Computed values

DFT (r2SCAN) gives Cs2Sn2O5 (C2/m) an enthalpy of formation of -1.71 eV atom⁻¹.